Within r2SCAN, the (0001) AlMn3Nb2 surface (space group #194) is found to have a work function of 4.17 eV.
the (010) FeIrO6Sr2 surface (space group #2) was studied in r2SCAN, where its work function equals 3.50 eV.
Within r2SCAN, the (10-14) mu-Co6Ta7 surface is found to have a work function of 4.19 eV.
the (130) GeNTiV2 surface (space group #63) was studied in r2SCAN, where its work function equals 4.11 eV.
Within PBEsol, the (10-12) Sb3Y5 surface (space group #193) is found to have a work function of 3.34 eV.
the (061) Co5Ni7 surface (space group #65) was studied in r2SCAN, where its work function equals 4.98 eV.
Within r2SCAN, the (011) N4Ti2Zr surface (space group #63) is found to have a work function of 5.69 eV.
The (11-1) surface of TaNb5C4 (space group C2/m) was studied in r2SCAN, where its work function equals 3.38 eV.
the (110) Al2Mg3 surface (space group #213) was studied in r2SCAN, where its work function equals 3.70 eV.
Within r2SCAN, the (013) surface of Tb2Co2Al (space group Immm) is found to have a work function of 3.41 eV.
Within r2SCAN, the (221) Heusler MnNi2Sn surface is found to have a work function of 4.17 eV.
the (332) Mo8W surface (space group #139) was studied in r2SCAN, where its work function equals 4.04 eV.